{"compound": "HfZr3C4", "space_group": "Pm-3m", "method": "r²SCAN", "electronic DOS at the Fermi energy [per eV per atom]": 0.12}
{"compound": "V3Mn2Fe", "space_group": "P4/mmm", "method": "r²SCAN", "elastic stiffness constant C11 [GPa]": 207, "elastic stiffness constant C12 [GPa]": 45.9, "elastic stiffness constant C13 [GPa]": 46.6, "elastic stiffness constant C33 [GPa]": 223, "elastic stiffness constant C44 [GPa]": 92.9, "elastic stiffness constant C66 [GPa]": 92.0}
{"compound": "CaNi₂Cu", "space_group": "R3̄m, rhombohedral", "method": "r²SCAN", "average QTAIM atomic volume of Ca [Å3]": 12.6, "average QTAIM atomic volume of Ni [Å3]": 15.5, "average QTAIM atomic volume of Cu [Å3]": 14.5}
{"compound": "HfTa₃V₈", "space_group": "P3m1, trigonal", "method": "r²SCAN", "optical absorption per unit volume of a small spherical particle in water between 400 and 700 nm [μm²/μm³]": 9.4, "optical absorption per unit volume of a small spherical particle in water between 700 and 1350 nm [μm²/μm³]": 3.4}
{"compound": "Sr2Ni(BO3)2", "space_group": "C2/m", "method": "r2SCAN+U", "elastic stiffness constant C46 [GPa]": 9.3}
{"compound": "Sr₂Cu₂ThSe₅", "space_group": "C2/m, monoclinic", "method": "r2SCAN+rVV10", "energy offset between the first and second valence bands [eV]": 0.00}
{"compound": "Ni₅Rh₂Zn", "space_group": "Fmmm, orthorhombic", "method": "r²SCAN", "L* (CIELAB colour)": 86, "color coordinate a*": 1, "b* value": 2, "C*": 3}
{"compound": "Mn₄ZnInN₂", "space_group": "P6̄m2, hexagonal", "method": "r²SCAN", "Drude plasma energy ħΩ_p [eV]": 3.00, "RMS Fermi velocity [×10⁵ m/s]": 3.88, "λ × ρ_0 [×10⁻¹⁶ Ω m²]": 23.8, "plasma frequency along the direction where it is lowest [eV]": 2.05, "ω_p,max [eV]": 3.38, "ρ_0λ along the best axis [×10⁻¹⁶ Ω m²]": 19.4}
{"compound": "Y₂CuSi₂", "space_group": "C2/m, monoclinic", "method": "r²SCAN", "4d orbital population per Y atom (occupied states)": 2.2, "band center ε_4d − E_F of occupied Y states [eV]": -2.51, "3d orbital population per Cu atom (occupied states)": 9.7, "band center ε_3d − E_F of occupied Cu states [eV]": -3.77, "3p orbital population per Si atom (occupied states)": 3.1, "band center ε_3p − E_F of occupied Si states [eV]": -3.04}
{"compound": "Ta₂RuRh", "space_group": "I4/mmm, tetragonal", "method": "r²SCAN", "ΔH_f [eV per atom]": -0.39}
{"compound": "Ca5Al2Si2N8", "space_group": "Pbcn", "method": "r²SCAN", "energy offset between the first and second valence bands [eV]": 0.00}
{"compound": "Ca₂Pd₃AgAs₄", "space_group": "P4̄m2, tetragonal", "method": "r²SCAN", "width of the photon-energy range with hyperbolic dispersion [eV]": 0.00, "mean imaginary dielectric constant ε₂ due to interband transitions at wavelengths of 800 to 2500 nm": 39}
{"compound": "Y₆Si₂Te₃Se", "space_group": "C2/m, monoclinic", "method": "r2SCAN+rVV10", "B_0 [GPa]": 70}
{"compound": "NbNi₂Zn₂", "space_group": "Cmmm, orthorhombic", "method": "r²SCAN", "Re(ε) at 633 nm": -12, "imaginary part of the dielectric function at 633 nm": 22}
{"compound": "CdTh(AsO₄)₂", "space_group": "I4̄m2, tetragonal", "method": "r²SCAN", "nearest-neighbour As–O distance [Å]": 1.68, "nearest-neighbour Cd–O distance [Å]": 2.35, "nearest-neighbour Th–O distance [Å]": 2.35}
{"compound": "EuRe2O8", "space_group": "P-3m1", "method": "r2SCAN+rVV10", "site-resolved magnetic moment (Eu) [μ_B]": 6.54, "site-resolved magnetic moment (Re) [μ_B]": 0.05}
{"compound": "NiPdS₄", "space_group": "C2/c, monoclinic", "method": "r2SCAN+rVV10", "L* (CIELAB colour)": 63, "color coordinate a*": 3, "b* value": -5, "C*": 6}
{"compound": "Sr₂YbSbBr₃", "space_group": "P4/mmm, tetragonal", "method": "HSE", "calculated bandgap energy [eV]": 2.00}
{"compound": "ScGa₇N₈", "space_group": "Cm, monoclinic", "method": "r²SCAN", "first-order pressure coefficient of the electronic gap [meV/GPa]": 37.0, "calculated derivative of the band gap with respect to ln V [eV]": -6.93, "bulk modulus −V(∂P/∂V) [GPa]": 187}
{"compound": "Rb₂MgBrCl₃", "space_group": "Immm, orthorhombic", "method": "r2SCAN+rVV10", "average partial charge on rubidium by Bader partitioning [e]": 0.87, "average partial charge on magnesium by Bader partitioning [e]": 1.74, "average partial charge on bromine by Bader partitioning [e]": -0.85, "average partial charge on chlorine by Bader partitioning [e]": -0.88}
{"compound": "La2SnSb4", "space_group": "P-4m2", "method": "r2SCAN+rVV10", "V/N [Å³/atom]": 31.6}
{"compound": "Sc₄AsTe₂S", "space_group": "P2/m, monoclinic", "method": "r²SCAN", "V/N [Å³/atom]": 22.1}
{"compound": "CaPd₄Pt₂", "space_group": "I4/mmm, tetragonal", "method": "r²SCAN", "Drude plasma energy ħΩ_p [eV]": 4.89, "RMS Fermi velocity [×10⁵ m/s]": 3.96, "λ × ρ_0 [×10⁻¹⁶ Ω m²]": 9.58, "plasma frequency along the direction where it is lowest [eV]": 4.48, "ω_p,max [eV]": 5.62, "ρ_0λ along the best axis [×10⁻¹⁶ Ω m²]": 8.24}
{"compound": "RbBBr₃", "space_group": "Pnnm, orthorhombic", "method": "r2SCAN+rVV10", "average QTAIM atomic volume of Rb [Å3]": 28.2, "average QTAIM atomic volume of B [Å3]": 5.7, "average QTAIM atomic volume of Br [Å3]": 35.8}
{"compound": "Ti5Rh4Pt", "space_group": "P4/mmm", "method": "r²SCAN", "3d orbital population per Ti atom (occupied states)": 2.8, "band center ε_3d − E_F of occupied Ti states [eV]": -2.46, "4d orbital population per Rh atom (occupied states)": 8.3, "band center ε_4d − E_F of occupied Rh states [eV]": -3.41, "5d orbital population per Pt atom (occupied states)": 8.9, "band center ε_5d − E_F of occupied Pt states [eV]": -4.17}
{"compound": "C₁₅H₁₄Cl₂CuN₆O₂", "space_group": "P1̄, triclinic", "method": "r2SCAN+rVV10", "V/N [Å³/atom]": 10.5}
{"compound": "MnPtRhO₆", "space_group": "P3̄1c, trigonal", "method": "r²SCAN", "Mn-3d N(E_F) per eV per Mn atom": 0.13, "Pt-5d N(E_F) per eV per Pt atom": 0.35, "Rh-4d N(E_F) per eV per Rh atom": 1.10, "O-2p N(E_F) per eV per O atom": 0.26}
{"compound": "GeSi15", "space_group": "P1", "method": "r²SCAN", "NN Si–Si separation [Å]": 2.35, "nearest-neighbour Ge–Si distance [Å]": 2.39}
{"compound": "La₂NiGa₁₂", "space_group": "P4/nbm, tetragonal", "method": "r²SCAN", "electronic DOS at the Fermi energy [per eV per atom]": 0.24}
{"compound": "InGa", "space_group": "C2/m, monoclinic", "method": "r²SCAN", "4p orbital population per Ga atom (occupied states)": 1.9, "band center ε_4p − E_F of occupied Ga states [eV]": -3.68}
{"compound": "Y₆CP₂Se₃", "space_group": "C2/m, monoclinic", "method": "r²SCAN", "imaginary part of the dielectric constant due to interband transitions at 3 eV": 5.6, "imaginary part of the dielectric constant due to interband transitions at 5 eV": 7.9}
{"compound": "Hf₂Co₃Ru", "space_group": "R3̄m, rhombohedral", "method": "r²SCAN", "L* (CIELAB colour)": 82, "color coordinate a*": -1, "b* value": -1, "C*": 1}